Computed values

Ti3V3Ir2 in Pmm2 by r²SCAN (remark: metallic, and in good metals electrons carry most of the heat) => bulk over shear modulus 2.31, longitudinal sound speed 5.80 km/s, transverse sound speed 3.04 km/s, mean sound speed 3.40 km/s, Debye temperature 415 K, minimum lattice thermal conductivity 1.1 W/(m K)
Li2Pb3PuS6 in C2/m by r²SCAN => nearest neighbours (Li–S) 2.69 Å, nearest neighbours (Pu–S) 2.70 Å, nearest neighbours (Pb–S) 2.87 Å
BaPd6Sn4 in P-6m2 by r²SCAN => volume 20.1 Å³ per atom
Fr2KZnF6 in Fm-3m by r²SCAN => unscreened plasma energy of free electrons 0.81 eV, lowest plasmon 0.53 eV, interband onset 0.94 eV, width of clear window above plasmon 0.40 eV, sunlight absorbed by an opaque piece 91 %, daylight through a 10 nm film 82 %
MnPd3Al2 in P4/mmm by r²SCAN => energy of formation -0.78 eV per atom
RbK2NaBr4 in Cmcm by r²SCAN+rVV10 shifted to the HSE06 gap => refractive index at 589 nm (along a) 1.63, refractive index at 589 nm (along b) 1.63, refractive index at 589 nm (along c) 1.62
Ti5Si2As2 in Cmce by r²SCAN => electrons per atom (filled shells, As 4p) 3.8, band centre from the Fermi level (filled shells, As 4p) -3.87 eV
CaAl2I8 in C2/m by r²SCAN+rVV10 => bulk modulus 9 GPa